DFT results

ErCoGe [P-62m] / r2SCAN meta-GGA (remark: 4f moments left out; the magnetic order is undecided) / maximum local magnetic moment: 1.66 Bohr magnetons / magnetic polarization J: 0.00 T / absolute value of the spin polarization at EF: 0.00 % / ferromagnetic stabilization energy relative to the lowest competing magnetic order: -85 meV per magnetic atom
Ba2Ti2O5 [P4/mmm] / r2SCAN meta-GGA / maximum local magnetic moment: 0.32 Bohr magnetons / magnetic polarization J: 0.00 T / absolute value of the spin polarization at EF: 0.00 % / ferromagnetic stabilization energy relative to the lowest competing magnetic order: -14 meV per magnetic atom